Calculations on a neutral Pt-on-Hf antisite in HfPtNiZn (F-43m) (32-atom cell) with r2SCAN meta-GGA yield a DOS within ~0.4 eV of EF of 0.551 states/eV per atom.
Calculations on the (001) surface of Sn5SSe4 (I4/mmm) (14.8 Å film) with DFT-LDA (remark: doubtful: it includes the strain energy of another functional's geometry) yield a surface formation energy of 0.4 J/m².
With r2SCAN meta-GGA, we obtain for neodymium on the lanthanum site (Nd_{La}) in LaCoH6 (R-3m) (1 in 4) an energy of substitution of 0.9 eV.
Calculations on a neutral vacant tin site (Va_{Sn}) (site 6 of 8) in Au3Cu5Sn8 (P3m1) (48-atom cell, from the pure elements) with r2SCAN meta-GGA yield a formation energy E_f of 1.1 eV.